Computed values

Q: What does B2GP-PLYP-D3(BJ)//ωB97X-D3(BJ) give for the gas-phase dissociation SeMe(OtBu) → SeMe + OtBu (remark: not checked against measurements)?
A: The D_0 is 2.32 eV.

Task: estimate the r2SCAN+rVV10 result for the reaction Ge-Ge + HF → Ge-F + H-Ge of one molecule with one Ge-Ge bond in a-GeSe (scission of a representative 2.5 Å Ge–Ge bond, attacked end attached to 2 Se and 2 Ge, leaving end to 2 Se and 2 Ge at 92°, 99° and 144° relative to the scissile bond) (remark: a learned potential made the glass).
Answer: ZPE correction to the energy of the reactant complex (relative to the isolated molecule and pristine glass) 0.04 eV, ZPE correction to the TS energy (relative to the gas-phase molecule and the empty glass) -0.05 eV and zero-point vibrational energy correction to the reaction energy (isolated molecule and bare glass as reactants) 0.00 eV

Task: estimate the r2SCAN molecular dynamics result for the Sb PKA in GaSb (F-43m, no. 216) (struck atom bonded to 4 Ga, 15.7 eV transferred, single event, 144 atoms per cell, 0 K, initial momentum along [0.17 -1 0.01], 48° off the direction to a bonded atom, Ga lying 4.8 Å downrange at a lateral offset of 1.8 Å).
Answer: time to peak potential energy 225.0 fs, distance between the recoiling atom and its original site at the time of maximum PE 4.22 angstrom, d<sub>min</sub>(Ga–Ga) reached in the cell 2.17 angstrom, closest approach between any gallium atom and any antimony atom in the cell 2.17 angstrom and d<sub>min</sub>(Sb–Sb) reached in the cell 2.45 angstrom

Q: What does PBEsol on HSE06 geometries give for the germanium-silicon pair (Ge<sub>Al</sub>–Si<sub>Al</sub>) in AlN (charge +1, spin 1/2, about Cs symmetry, nucleus: N with 3 Al at 1.87 to 1.91 Å and 1 Ge at 1.96 Å, 1.96 Å from the atom with the most spin) (remark: this charge is never the stable one)?
A: The a<sub>iso</sub>(¹⁴N) is 57.5 MHz, the axial part b of the ¹⁴N hyperfine interaction (A∥ = a<sub>iso</sub> + 2b) is 5.95 MHz, the ¹⁴N NQCC is 1.54 MHz and the site spin magnetisation (Voronoi-cell integration) is 0.133 electrons.

Q: What does HSE give for the boron-nitrogen pair (B<sub>Si</sub>–N<sub>O</sub>) in sinoite (Si<sub>2</sub>N<sub>2</sub>O) (charge +1, spin 1/2, about C1 symmetry, nucleus: N with 1 N at 1.53 Å and 3 Si at 1.77 to 1.83 Å, 1.53 Å from the atom with the most spin)?
A: The a<sub>iso</sub>(¹⁴N) is -2.38 MHz, the axial part b of the ¹⁴N hyperfine interaction (A∥ = a<sub>iso</sub> + 2b) is 3.74 MHz, the ¹⁴N NQCC is 3.68 MHz, the asymmetry parameter η is 0.47, the site spin magnetisation (Voronoi-cell integration) is 0.048 electrons and the N<sub>p</sub>↑ − N<sub>p</sub>↓ in the atom's PAW sphere is 0.023 electrons.

Task: estimate the HSE result for interstitial O near the Al<sub>2</sub>O<sub>3</sub>/GaN(0001) interface (d = 3.8 Å into a-Al<sub>2</sub>O<sub>3</sub> from interface 1 (GaN Ga face (0001) / Al<sub>2</sub>O<sub>3</sub>), 2×Al + 1×O in the 0 state, 3×Al in the -2 state) (remark: one site in one model; this method missed its lab check; includes rebonding).
Answer: ΔQ between the relaxed geometries of charge states 0 and -2 8.5 amu^½ Å

Q: What does DFT-LDA give for P42/nmc tetragonal Hf<sub>0.75</sub>Zr<sub>0.25</sub>O<sub>2</sub>, Ga on 6.25% of cation sites, compensating O vacancies on 1.56% of O sites (zero stress, one Hf<sub>23</sub>Zr<sub>7</sub>Ga<sub>2</sub>O<sub>63</sub> special quasirandom structure (SQS)) (remark: the same calculation in r2SCAN+rVV10 missed its lab check; the tetragonal cell is distorted, and is tetragonal only on average)?
A: The relative energy with respect to the ferroelectric Pca2_1 phase is 8.8 meV per formula unit.

Q: What does binary-encounter-Bethe (BEB) theory on G0W0 levels//ωB97X-D3(BJ) give for gaseous WSF3 (name: trifluorosulfidotungsten) (remark: not checked against measurements)?
A: The electron-impact total ionization cross section (TICS) at 70 eV is 11.2 Å², the electron-impact total ionization cross section (TICS) at 100 eV is 11.3 Å², the electron-impact total ionization cross section (TICS) at 200 eV is 9.63 Å², the electron-impact total ionization cross section (TICS) at 500 eV is 6.02 Å² and the electron-impact total ionization cross section (TICS) at 1000 eV is 3.75 Å².

Q: What does PBEsol on HSE06 geometries give for F on O's site next to Ti on Hf's site in HfO2 (Pca21) (charge +2, spin 1/2, on the O site with 3 Hf at a mean 2.10 Å, about C1 symmetry, nucleus: Ti with 6 O at 1.88 to 2.10 Å and 1 F at 2.47 Å, part of the defect, 2.1 Å from the atom with the most spin) (remark: transition-metal guests' couplings missed their lab check; much of the isotropic part may be the PAW potential's error; the electron may be partly the host's own; the orbital term is left out, and may be large)?
A: The ⁴⁷Ti Fermi contact term a<sub>iso</sub> is 3.39 MHz.

Task: estimate the HSE result for the yttrium-yttrium pair (Y<sub>Al</sub>–Y<sub>Al</sub>) in sapphire (Al<sub>2</sub>O<sub>3</sub>) (global-minimum configuration found for each charge state) (remark: the supercell may bias an open shell's anisotropy; not checked against measurements).
Answer: minimum principal component of the elastic dipole tensor, charge state +1, Fermi level at the valence band maximum (positive for expansion) 31.9 eV, middle eigenvalue of the elastic dipole tensor, charge state +1, E<sub>F</sub> at the valence band maximum (positive for lattice expansion) 42.9 eV and P<sub>max</sub>(q = +1, E<sub>F</sub> = E<sub>VBM</sub>), largest eigenvalue of the elastic dipole tensor (positive = expansion) 48.6 eV

Task: estimate the HSE06 ΔSCF result for an added W atom (bonded to 6 O at 1.78 to 2.17 Å; 6.6 Å into the amorphous In3GaZn2O8 from the interface) at W on In's site with added H (charge +3; spin moment 1 μB; 7.0 Å into the amorphous In3GaZn2O8 from the interface) in a stack of amorphous Al<sub>2</sub>O<sub>3</sub> on an amorphous In<sub>3</sub>GaZn<sub>2</sub>O<sub>8</sub> substrate (remark: atoms' shifts narrowly missed their lab check; one small model of the interface; the mean of any spin-split line; includes a wider rearrangement of the stack).
Answer: W 4f7/2 core-electron binding energy (CEBE) relative to E<sub>v</sub> of amorphous In<sub>3</sub>GaZn<sub>2</sub>O<sub>8</sub>, after one-point calibration to experiment 32.90 eV

Task: estimate the ωB97M-V//ωB97X-D3(BJ) result for the pre-reaction complex of the gas-phase protolysis HfCl<sub>4</sub> + CH<sub>3</sub>SH → Hf(CH<sub>3</sub>S)Cl<sub>3</sub> + HCl (2S+1 = 1) (remark: not checked against measurements).
Answer: enthalpy change from the free reactants at 298 K -57.2 kJ mol⁻¹

Task: estimate the RPBE on rescaled r2SCAN geometries result for fluorine in an interstitial position (F<sub>i</sub>) in TiC (Fm-3m, no. 225) (minimum-energy configuration, F_C plus kicked-out C, F coordination 6 Ti + 1 C, off-lattice host C, μ_F from HF (reactant) and H<sub>2</sub> (product)) (remark: not checked against measurements).
Answer: solution energy without ZPE correction 2.12 eV and impurity solution energy after r2SCAN zero-point correction 2.07 eV

Q: What does optB86b-vdW give for monolayer WS2 on a polar monolayer of CuBiP2S6 (2×2 on 1×1 cells, the polar layer strained to fit, the polar layer's dipole towards WS2, which lies on its side with the Cu) (remark: not checked against measurements; this method probably binds layers somewhat too strongly)?
A: The interlayer cohesive energy is 20.79 meV/Å^2.

Task: estimate the r2SCAN+rVV10 result for the reaction O-Sn(OMe)3* + H2O → O-Sn(OH)(OMe)2* + MeOH (co-reactant's ligand exchange; following O-H* + Sn(OMe)4 → O-Sn(OMe)3* + MeOH; the grafted Sn is bonded to one O and one OH of the surface) on hydroxylated rutile SnO2(110), with 4.7 terminal OH and 4.7 bridging OH per nm² (calculated in a cell of 1.29 square nanometers) (remark: sensitive to the slab's thickness; the starting surface has a lower form).
Answer: pre-reaction HOMO level of the slab relative to E<sub>vac</sub> -6.41 eV, lowest unoccupied eigenvalue of the slab prior to the step (E<sub>vac</sub> = 0) -5.22 eV and μ<sub>z</sub>(TS) − μ<sub>z</sub>(initial surface) per cell with z pointing out of the surface 0.16 e Å

Task: estimate the transition-state theory on r2SCAN+rVV10 with PBEsol's prefactor result for a single zinc adatom at a close-packed step of Nb(110) (remark: this method missed its lab check on barriers; the program warned about an electronic state; the slab's magnetism may be an artefact).
Answer: hopping rate per path for step descent at 25 °C 21000 s⁻¹, hopping rate per path for step descent at 100 °C 820000 s⁻¹, hopping rate per path for step descent at 250 °C 5.2e+07 s⁻¹ and hopping rate per path for step descent at 400 °C 5.2e+08 s⁻¹

Task: estimate the B2GP-PLYP-D3(BJ)//ωB97X-D3(BJ) result for the gas-phase dissociative ionization e⁻ + PdCl2(tmeda) → PdCl(tmeda) + Cl⁺ + 2 e⁻ (tmeda: tetramethylethylenediamine) (remark: not checked against measurements).
Answer: minimum energy thermochemically required for the reaction at 0 K 16.27 eV

Q: What does rev-vdW-DF2 give for CH<sub>3</sub>OH* → CH<sub>2</sub>OH* + H* on Rh(111) at a MeCp precoverage of 1.9 nm⁻² (1.57 nm² of surface per periodic cell) (remark: not checked against measurements)?
A: The ΔE<sub>rxn</sub> (species adsorbed separately) is -0.12 eV.

Q: What does ωB97X-D3(BJ) give for the transition state of the gas-phase reaction Ru(cyclo[CHCHCHCHN])(EtCp) + SiH(OSiH3)3 → RuH(cyclo[CHCHCHCHN]) + Si(OSiH3)3(cyclo[C(CH2CH3)CHCHCHCH]) (singlet path, step 2 of 2; second reactant: a molecular model of a hydride; surface modeled: silica)?
A: The Si–C distance (bond formed in the reaction) is 2.00 angstrom and the Si–C Mayer BO (bond made in the reaction) is 0.72.

Q: What does RPBE at r2SCAN's lattice give for the magnesium-nitrogen pair (Mg<sub>Sc</sub>–N<sub>O</sub>) in cubic Sc<sub>2</sub>O<sub>3</sub> (Ia-3, no. 206) (charge +1, C1 symmetry, local vibrational mode: the only one, mainly a stretch of O-N) (remark: its lab check passed, but had no case like this)?
A: The harmonic vibrational wavenumber is 969 cm⁻¹.

Q: What does r²SCAN give for an O atom (bonded to 2 In and 2 Zn; 3.68 Å from the defect) at an O vacancy holding one H (charge -1; as H on metal; the missing O was bonded to 2 In and 2 Zn; nearest metals Zn at 1.7 Å, In at 1.8 Å, Zn at 2.0 Å, In at 2.4 Å and In at 3.5 Å) in amorphous In-Ga-Zn oxide (In:Ga:Zn = 2:1:3) (remark: not checked against measurements; a learned potential made the glass; it may ionize in a larger cell; metals trap two of the electrons, and in HSE06 such forms are almost never as stable as charge +1; without the cell's charged background, about 0.2 eV higher per unit of positive charge; with the core hole its sign may differ)?
A: The ΔE<sub>B</sub>(O 1s, initial state) with respect to the pristine-film O average is -0.43 eV and the initial-state chemical shift of the O 1s XPS binding energy from the same atom's defect-free value is -0.32 eV.

Task: estimate the r²SCAN result for the nitrogen-nitrogen pair (N<sub>O</sub>–N<sub>O</sub>) in monoclinic ZrO<sub>2</sub> (P2<sub>1</sub>/c, no. 14) (global-minimum configuration found for each charge state) (remark: the spin is unsure; its two charges lie on unlike sites or axes; not checked against measurements).
Answer: (+2/+3) charge transition level above the VBM 1.58 eV, pressure coefficient of the (+3/+2) transition level relative to the valence band maximum 5 meV/GPa and pressure coefficient of the (+3/+2) transition level relative to the conduction band, as depth below the CBM -5 meV/GPa

Q: What does r2SCAN+rVV10 give for the reaction Mg* + 2 F* + 2 Al(CH3)3(g) → Mg vacancy + Mg(CH3)2(g) + 2 AlF(CH3)2(g) at a top Mg atom (originally bonded to 3 O and 3 F) on fluorinated MgO(111), with 13.1 F per nm² (simulation cell with a 1.22 nm² cross-section parallel to the surface) (remark: this method missed its lab check on which materials etch)?
A: The ΔE<sub>rxn</sub> per atom removed (overall reaction) is 7.08 eV.

Q: What does r²SCAN give for 4H-SiC (P63mc) with S on 2.78% of the C sites (1.3×10²¹ cm⁻³) (periodic array of neutral dopants, site beside 4 Si (hexagonal), at the undoped r2SCAN lattice, site symmetry m, no spin-orbit coupling) (remark: not checked against measurements; another form is close in energy, and other methods may prefer it)?
A: The calculated mean energy of the in-gap impurity band above the valence band maximum is 2.04 eV, the calculated E<sub>min</sub> − E<sub>VBM</sub> for the impurity band in the gap is 1.78 eV, the calculated upper edge of the dopant-induced band in the gap with respect to the valence-band maximum is 2.28 eV, the occupancy of the in-gap impurity band is 100 %, the S site-projected character of the impurity band (IB) within the bandgap is 3 % and the projection of the in-gap impurity band onto the atoms adjacent to S is 24 %.

Q: What does r2SCAN+rVV10 on rev-vdW-DF2 geometries give for an ordered monolayer of the phosphonic acid C12H11O3P (R-PO(OH)2 → RPO3H* + ½ H2, R = biphenyl-4-yl) on pristine (0001) facet of Ru (Γ = 3.97 molecules nm⁻², 2/cell) (remark: this kind of calculation missed its lab check; such changes were mostly too negative)?
A: The change in work function after coating (Δφ) is -2.44 eV.

Task: estimate the RPBE//rev-vdW-DF2 result for the dissociation of adsorbed SiI<sub>2</sub>CH<sub>2</sub>CHCH<sub>2</sub> into adsorbed SiICH<sub>2</sub>CHCH<sub>2</sub> and I on the Co/Si-terminated CoSi<sub>2</sub>(110) surface (remark: not checked against measurements; the surface itself rearranges).
Answer: ΔE<sub>rxn</sub> (species adsorbed separately) -0.19 eV

Task: estimate the optB86b-vdW on r2SCAN geometries result for Co migration by the vacancy mechanism in NiSi2 (Fm-3m) (starting from Co on Si's site and a vacancy of Si, whose lowest pair has Co moved to Ni's site) (remark: not checked against measurements; the host rearranges differently round the pair and the lone vacancy).
Answer: vacancy–solute binding energy, positive for attraction 0.55 eV

Task: estimate the PBEsol on HSE06 geometries result for an As dangling bond (backed by three Ga) (charge -1; 0.7 Å into the GaAs from the interface; nearest its centre are As at 0.0 Å, Ga at 2.4 Å and Ga at 2.4 Å) in a stack of HfO<sub>2</sub>/GaAs(110) (remark: atoms' shifts narrowly missed their lab check; one small model of the interface).
Answer: defect-induced initial-state ΔE<sub>B</sub>(As 3d) for one atom at a distance of 4.1 Å from the defect center -0.23 eV, mean initial-state As 3d core-level shift (CLS) in binding energy due to the defect for 2 atoms at 4.2 Å from its centre -0.21 eV and defect-induced initial-state ΔE<sub>B</sub>(O 1s) for one atom at a distance of 4.2 Å from the defect center -0.19 eV

Task: estimate the r2SCAN+rVV10 + harmonic transition-state theory on rescaled rev-vdW-DF2 geometries and vibrations result for outward diffusion of O at the Al-terminated γ-TiAl(110) surface (indices of the four-atom cell, the most weakly bound atom of an adsorbed layer of 10.2 O atoms/nm² (7 per cell), with the others left on the surface, from its most stable site 2.15 to 5 Å deep to that up to 2.15 Å deep) (remark: not checked against measurements; the slab may have a lower magnetic state).
Answer: log₁₀(k/s⁻¹) at 200 °C 2.0, log₁₀(k/s⁻¹) at 300 °C 4.0 and log₁₀(k/s⁻¹) at 400 °C 5.3

Task: estimate the LDA on PBEsol geometries result for randomly distributed B interstitials in Co (P6<sub>3</sub>/mmc, no. 194) (6.2 defects per 100 lattice sites, initialized ferromagnetically) (remark: many defects may have changed form on relaxing; not fully relaxed).
Answer: average local moment magnitude 1.34 Bohr magnetons and highest absolute value of the atom-resolved magnetic moments m<sub>i</sub> 1.61 Bohr magnetons

Q: What does HSE give for La replacing Hf near the interface of an amorphous HfO<sub>2</sub> layer on amorphous InGaZn<sub>4</sub>O<sub>7</sub> (distance to interface 1 = 0.8 Å, in a-HfO<sub>2</sub>, O coordination number 5) (remark: one site in one model)?
A: The net spin polarization N↑ − N↓ in charge state 0 is 1 Bohr magnetons, the length of the shortest bond formed by the La atom, with O, charge state 0 is 2.294 angstrom, the IAO atomic charge of La for the defect in charge state 0 is 1.06 e and the max. Hirshfeld spin per atom (O, q = 0) is 0.51 Bohr magnetons.

Q: What does rev-vdW-DF2 give for the band of the symmetric N-H stretch of weakly hydrogen-bonded NH2 bonded to Hf and Si (one mode per cell) at the reacting site before the step N-HfCl3* + N2H4 → N-HfCl2(NHNH2)* + HCl (earlier: HfCl4 binds at N-H and loses Cl as HCl) on NH<sub>2</sub>/NH-terminated β-Si<sub>3</sub>N<sub>4</sub>(0001) (6.0 NH<sub>2</sub> nm⁻², 6.0 NH nm⁻²) (cell covering 1.5 square nanometres) (remark: such values missed their lab check in r2SCAN+rVV10)?
A: The ω<sub>harm</sub> is 3349 cm⁻¹.